DFT results

InAlSiS4 (I222) was studied in r2SCAN, where its magnetization M equals 0.00 μB per atom.
Within r2SCAN, monoclinic AcPt₂Si₂ (C2/m) is found to have a magnetization M of 0.00 μB per atom.
tetragonal Ba₂CuScO₄ (P4/mmm) was studied in r2SCAN, where its magnetization M equals 0.00 μB per atom.
monoclinic Cd₄GeSe₆ (Cc) was studied in r2SCAN+rVV10, where its magnetization M equals 0.00 μB per atom.